Calculated properties

We ran r²SCAN+rVV10 on Si(100)-(2×1) with one Cl on each dimer atom and adsorbed SO2 (coverage 0.85 × 10¹⁴ cm⁻², molecular state) (remark: at best metastable, as a reacted form is lower in r2SCAN+rVV10) and found that its deformation energy of the substrate is 0.00 eV, its E(adsorbate in adsorbed geometry) − E(relaxed free adsorbate) is 0.00 eV, its adsorbate-surface interaction energy relative to the deformed fragments is -0.20 eV, its E_ads,nl (nonlocal dispersion part of the adsorption energy) is -0.11 eV, its adsorption-induced change in zero-point energy is 0.02 eV and its highest adsorbate harmonic frequency is 1360 cm-1.

When W in place of one Si atom 6.1 Å below the Si-terminated CoSi2(111) surface is calculated with rev-vdW-DF2, the signed vertical distance of W above the clean slab's top atoms is -6.06 Å, the deviation of the tungsten atom from the regular lattice position is 0.03 Å, the W–Co NN distance is 2.33 Å, the W–Si NN distance is 2.69 Å, the q_Bader(W) is 0.73 e and the maximum host-atom displacement is 0.13 Å.

We ran DFT-PBEsol on Sc on Al's site in α-Al2O3 [R-3c] (neutral) and found that its on-site force constant of Sc along the softest direction is 19.3 eV/Å², its middle eigenvalue of the on-site force-constant matrix of Sc is 25.4 eV/Å² and its maximum principal value of the onsite force-constant tensor Φ_ii of the scandium atom is 25.4 eV/Å².

We ran r²SCAN-D4//ωB97X-D3(BJ) on the gas-phase dissociative ionization e⁻ + n-C6H14 → CH3CH2CH2CH2CH2 + CH3⁺ + 2 e⁻ (parent molecule: hexane) and found that its reaction threshold energy from thermochemistry at 0 K is 13.56 eV.